Computed values

LDA run on monoclinic Cu3Zr2TiN6 [No. 12] finished: density of states N(E) averaged over approximately E_F ± 0.4 eV = 0.653 states/eV per atom
WC run on cubic MnIn [No. 221] (remark: not the ground state) finished: density of states N(E) averaged over approximately E_F ± 0.4 eV = 1.161 states/eV per atom, highest spin moment of any atom = 3.174 μB